First-principles data

Within HSE, Cu6CrO8 (Fm-3m) is found to have a net spin moment of 0.00 μ_B/atom.